DFT results

Q: What does PBEsol give for the (010) LaBa2TaO6 surface [C2/m, no. 12] (6.1 Å thick film)?
A: The E_surf is 0.99 J/m².